Computed values

crystal & symmetry & case & method & volume [Å³ per atom] \\
\hline
CSe2 & P42/mnm & at 1 GPa & LDA & 24.1 \\